PBE+D3 gives AgAs₃ (Pm3̄m) a volume of 18.9 Å³/atom.

optB88-vdW predicts that MoWSe₂Te₂ (P3m1) (at 4.5 GPa) has a volume of 22.2 Å³/atom.